Relaxed structures from a DFT study of atomic H adsorbed on Ir(111) precovered with 2.5 (Cp) per nm²

They can include metastable forms and reference structures, such as a clean host or a free molecule. Learned potentials proposed many of the starting structures, and made any amorphous part.

A slab (C20H20Ir150), relaxed in rev-vdW-DF2 with the first 100 atoms held:
190
Lattice="13.643 0 0 -6.8215 11.8152 0 0 0 27.5" pbc="T T F"
Ir 1.364 0.788 6
Ir 4.093 0.788 6
Ir 6.821 0.788 6
Ir 9.55 0.788 6
Ir 12.279 0.788 6
Ir 0 3.151 6
Ir 2.729 3.151 6
Ir 5.457 3.151 6
Ir 8.186 3.151 6
Ir 10.914 3.151 6
Ir -1.364 5.514 6
Ir 1.364 5.514 6
Ir 4.093 5.514 6
Ir 6.822 5.514 6
Ir 9.55 5.514 6
Ir -2.729 7.877 6
Ir 0 7.877 6
Ir 2.729 7.877 6
Ir 5.457 7.877 6
Ir 8.186 7.877 6
Ir -4.093 10.24 6
Ir -1.364 10.24 6
Ir 1.364 10.24 6
Ir 4.093 10.24 6
Ir 6.822 10.24 6
Ir 0 0 8.228
Ir 2.729 0 8.228
Ir 5.457 0 8.228
Ir 8.186 0 8.228
Ir 10.914 0 8.228
Ir -1.364 2.363 8.228
Ir 1.364 2.363 8.228
Ir 4.093 2.363 8.228
Ir 6.822 2.363 8.228
Ir 9.55 2.363 8.228
Ir -2.729 4.726 8.228
Ir 0 4.726 8.228
Ir 2.729 4.726 8.228
Ir 5.457 4.726 8.228
Ir 8.186 4.726 8.228
Ir -4.093 7.089 8.228
Ir -1.364 7.089 8.228
Ir 1.364 7.089 8.228
Ir 4.093 7.089 8.228
Ir 6.821 7.089 8.228
Ir -5.457 9.452 8.228
Ir -2.729 9.452 8.228
Ir 0 9.452 8.228
Ir 2.729 9.452 8.228
Ir 5.457 9.452 8.228
Ir 0 1.575 10.456
Ir 2.729 1.575 10.456
Ir 5.457 1.575 10.456
Ir 8.186 1.575 10.456
Ir 10.914 1.575 10.456
Ir -1.364 3.938 10.456
Ir 1.364 3.938 10.456
Ir 4.093 3.938 10.456
Ir 6.822 3.938 10.456
Ir 9.55 3.938 10.456
Ir -2.729 6.301 10.456
Ir 0 6.301 10.456
Ir 2.729 6.301 10.456
Ir 5.457 6.301 10.456
Ir 8.186 6.301 10.456
Ir -4.093 8.665 10.456
Ir -1.364 8.665 10.456
Ir 1.364 8.665 10.456
Ir 4.093 8.665 10.456
Ir 6.821 8.665 10.456
Ir -5.457 11.027 10.456
Ir -2.729 11.027 10.456
Ir 0 11.027 10.456
Ir 2.729 11.027 10.456
Ir 5.457 11.027 10.456
Ir 1.364 0.788 12.684
Ir 4.093 0.788 12.684
Ir 6.821 0.788 12.684
Ir 9.55 0.788 12.684
Ir 12.279 0.788 12.684
Ir 0 3.151 12.684
Ir 2.729 3.151 12.684
Ir 5.457 3.151 12.684
Ir 8.186 3.151 12.684
Ir 10.914 3.151 12.684
Ir -1.364 5.514 12.684
Ir 1.364 5.514 12.684
Ir 4.093 5.514 12.684
Ir 6.822 5.514 12.684
Ir 9.55 5.514 12.684
Ir -2.729 7.877 12.684
Ir 0 7.877 12.684
Ir 2.729 7.877 12.684
Ir 5.457 7.877 12.684
Ir 8.186 7.877 12.684
Ir -4.093 10.24 12.684
Ir -1.364 10.24 12.684
Ir 1.364 10.24 12.684
Ir 4.093 10.24 12.684
Ir 6.822 10.24 12.684
Ir 0.002 -0.001 14.876
Ir 2.73 0.02 14.899
Ir 5.456 0.023 14.901
Ir 10.915 0.021 14.917
Ir 1.376 2.358 14.914
Ir 4.092 2.366 14.908
Ir 6.809 2.362 14.907
Ir 9.561 2.372 14.915
Ir 12.267 2.374 14.907
Ir -0.003 4.737 14.922
Ir 2.733 4.732 14.913
Ir 5.455 4.732 14.912
Ir 10.915 4.715 14.912
Ir -1.347 7.073 14.906
Ir 1.362 7.087 14.909
Ir 4.094 7.079 14.912
Ir 6.821 7.087 14.912
Ir 9.534 7.072 14.898
Ir 0.017 9.44 14.899
Ir 2.716 9.441 14.905
Ir 5.466 9.443 14.906
Ir 8.169 9.439 14.897
Ir -2.732 9.453 14.899
Ir 1.364 11.814 14.878
Ir 8.203 4.736 14.951
Ir 8.159 1.53 17.049
Ir 1.34 3.917 17.033
Ir 6.826 3.921 17.034
Ir -2.732 6.327 17.047
Ir -4.067 8.684 17.042
Ir -1.398 8.682 17.04
Ir 4.087 8.7 17.032
Ir -2.73 10.992 17.039
Ir 0.011 1.538 17.053
Ir -1.363 3.927 17.125
Ir 4.089 3.944 17.139
Ir 2.735 6.306 17.128
Ir 5.446 6.304 17.135
Ir -5.474 11.035 17.061
Ir 0.009 11.033 17.058
Ir 2.715 11.026 17.063
Ir 5.466 11.034 17.062
Ir 10.917 1.518 17.283
Ir 2.693 1.562 17.277
Ir 5.478 1.559 17.283
Ir 9.526 3.929 17.272
Ir -0.02 6.29 17.269
Ir 8.194 6.309 17.279
Ir 1.363 8.705 17.279
Ir 6.8 8.714 17.27
C 4.078 3.365 19.189
C -1.856 3.638 19.182
C 2.251 6.607 19.18
C 5.942 6.613 19.186
C 3.341 1.081 19.311
C 4.831 1.085 19.313
C 10.22 1.827 19.316
C 11.618 2.156 19.271
C 2.895 2.449 19.271
C 5.266 2.456 19.273
C 9.454 3.103 19.307
C 10.398 4.186 19.265
C 0.88 6.017 19.255
C 7.337 6.072 19.271
C -0.104 7.067 19.307
C 8.278 7.159 19.309
C 2.035 8.086 19.271
C 6.109 8.099 19.264
C 0.625 8.368 19.312
C 7.508 8.432 19.307
H 2.772 0.261 19.749
H 12.407 1.508 19.658
H 1.942 2.781 19.687
H 6.213 2.797 19.696
H 0.722 5.015 19.658
H 7.532 5.091 19.708
H 10.205 5.173 19.685
H 5.326 8.747 19.66
H 2.793 8.754 19.684
H 7.91 9.346 19.745
H 5.403 0.27 19.756
H 9.815 0.918 19.762
H 8.468 3.164 19.767
H -1.103 4.096 19.836
H 4.075 4.242 19.849
H 3.018 6.173 19.835
H 5.193 6.161 19.849
H -1.09 6.969 19.762
H 9.272 7.11 19.757
H 0.19 9.265 19.755
